Calculated properties

GeSSe [P-3m1, #164], neutral S-on-Ge antisite defect (next to 6 Se), 54-atom cell | r²SCAN+D3(BJ) | average DOS within approximately ±0.4 eV of the Fermi level: 0.140 states/eV per atom
Bi2MnSe2Te2 [R-3m, #166] | PET-OMat-S+D3(BJ) (machine-learned potential) | mean atomic volume: 28.4 Å3/atom
beta-N4Si3(0001), 5.9 Å film | PBE0@PBE | electron affinity (EA): 3.06 eV; vs observed: N4Si3 (amorphous): electron affinity 2.1 eV
Hg2Mg2S3Se [Fmm2, #42] | PBEsol | bulk modulus B: 56 GPa
CdSnTe3 [R3m, #160], Sb dopant on a Sn site, 1 in 7 | r²SCAN | average DOS within approximately ±0.4 eV of the Fermi level: 0.539 states/eV per atom
MnP-type NiSi [Pnma], (001) surface, 8.3 Å film | PBEsol | average distance from each atom to its closest neighbor: 2.252 angstrom | z_max − z_min of the slab's atomic positions: 6.751 angstrom | minimum distance between any two atoms: 2.212 angstrom
AlGaPSb(11-20) [P3m1, #156], 16.4 Å film | PBEsol | surface energy σ: 0.42 J/m^2
ordered In0.75Ga0.25As [P-43m, #215], neutral In-on-As antisite defect, 32-atom cell | PBE | mean outward relaxation of the nearest neighbours around the defect: 0.113 angstrom | maximum host-atom displacement: 0.137 angstrom